Computed values

* Mg4SSe2Te (C222), +1.6% uniaxial strain along [001], other dimensions held: PBEsol hole mass (harmonic mean over directions) 1.354 m_e, energy relative to the unstrained cell 1.168 meV/atom, uniaxial stress, positive in tension 0.907 GPa
* PdTa (No. 129): WC density of states within about 0.2 eV of the Fermi level 0.573 states/eV per atom, mean Fermi velocity 4.636 10⁵ m/s
* α-CF4 (C2/c): LDA calculated band gap 12.1 eV
* PtBa$_{4}$P (No. 10): LDA volume 42 Å³ per atom
* RhMnZrGe (No. 216): r2SCAN elastic constant C44 84.04 GPa, Poisson's ratio (Hill average) 0.304, longitudinal speed of sound in a polycrystal 5.886 km/s, transverse speed of sound in a polycrystal 3.122 km/s, elastic Debye temperature 424.6 K
* BaTi2GaO6 (Cm): SevenNet-l3i5 (machine-learned potential) bulk modulus 114 GPa
* Co$_{7}$Pd$_{3}$ (No. 12): HSE06 calculated band gap 0.0 eV
* VNbLi$_{2}$Te$_{4}$ (No. 187): r2SCAN-L volume 22 Å³ per atom
* SnCd$_{5}$Ca$_{5}$Li (No. 44): MACE-MPA-0 (machine-learned potential) volume 27 Å³ per atom
* W$_{6}$Si$_{3}$C$_{2}$N (No. 3), under biaxial strain of +1% in the (001) plane, other dimensions fixed: HSE06 calculated band gap 0.0 eV
* triclinic V$_{2}$Mg$_{2}$O$_{7}$, uniaxially strained by +0.5% along [010]: r2SCAN calculated smallest direct gap 3.138 eV
* La4PSbAs2 (Cmmm), -1.5% biaxial strain in the (001) plane: CHGNet 0.3.0 (machine-learned potential) energy relative to the unstrained cell 2.576 meV/atom, mean in-plane stress, positive in tension -0.957 GPa
* Bi$_{3}$Ga$_{4}$Sb (No. 107): PBEsol lowest optical phonon at the zone centre (negative if imaginary) 45.06 cm⁻¹
* CuCrO2 (P63/mmc), +0.75% biaxial strain in the (0001) plane: MACE-MPA-0 (machine-learned potential) energy relative to the unstrained cell 0.918 meV/atom, mean in-plane stress, positive in tension 1.692 GPa
* Zn$_{6}$BeSe$_{7}$ (No. 160): PET-OMat-S (machine-learned potential) formation energy -0.7 eV per atom
* Bi$_{2}$CuAu$_{2}$Co (No. 12): PBEsol net magnetic moment 0.0 μB per atom